Formula & Symmetry & System & Functional & Remark & Top optical phonon [cm⁻¹] \\
\hline
CsRbK$_{2}$ZnSb$_{2}$ & R3m & - & DFT (PBEsol) & without LO-TO splitting & 282 \\
ordered PbSe$_{0.8}$Te$_{0.2}$ & R$\bar{3}$m & ε$_{biax}$ = +2% in the (0001) plane & GFN1-xTB (tight binding) & without LO-TO splitting & 186 \\
RbK2ReO4 & No. 82 & biaxial ε∥ = -1.6%, (001) plane & HSE06 hybrid DFT & without LO-TO splitting & 888 \\
ZnIn4N4S & R3m & -1% biaxial strain in the (0001) plane & r2SCAN meta-GGA & without LO-TO splitting & 608 \\